* clean Au(100) surface after uptake of 0.7 Br atoms/nm², 1.34 nm² surface cell: r2SCAN+rVV10 (remark: from a provisional projection) mean Br-Au ICOHP (added Br bonded to 2 Au) -1.47 eV, mean Br-Au bond order ICOBI (added Br bonded to 2 Au) 0.25